{"compound": "magnesium boronitride", "space_group": "P4/mmm, No. 123", "method": "r²SCAN", "energy relative to the P63/mmc structure [meV/atom]": 49.29}
{"compound": "HfFeIrIn", "space_group": "F-43m, No. 216", "system": "(110) plane strained biaxially by +2.4%, remaining dimensions unchanged", "method": "GGA-PBEsol", "remark": "without LO-TO splitting", "highest zone-center phonon [cm⁻¹]": 201}
{"compound": "NiWF6", "space_group": "R-3, No. 148", "method": "PET-OMat-S (machine-learned potential)", "bulk modulus [GPa]": 24}
{"compound": "IrCuZnSn", "space_group": "I-4m2", "method": "GGA-PBEsol", "volume [Å³ per atom]": 14.8}